DFT results

## V2O3F2 in C2/m, temperature: 300
Boltzmann equation in r2SCAN+U+rVV10 results
frequency-normalised mean phonon broadening at 300 K in r2SCAN+U with van der Waals interactions: 7.1 %
κ_C/(κ_P + κ_C) at T = 300 K (r2SCAN+U phonon BTE): 11.53 %

## monoclinic VBrF2 in C2/m, temperature: 300
Boltzmann equation in r2SCAN+U+rVV10 results
frequency-normalised mean phonon broadening at 300 K in r2SCAN+U with van der Waals interactions: 3.3 %
κ_C/(κ_P + κ_C) at T = 300 K (r2SCAN+U phonon BTE): 4.88 %

## monoclinic V2BrClF4 in P2/m, temperature: 300
Boltzmann equation in r2SCAN+U+rVV10 results
frequency-normalised mean phonon broadening at 300 K in r2SCAN+U with van der Waals interactions: 3.2 %
κ_C/(κ_P + κ_C) at T = 300 K (r2SCAN+U phonon BTE): 8.87 %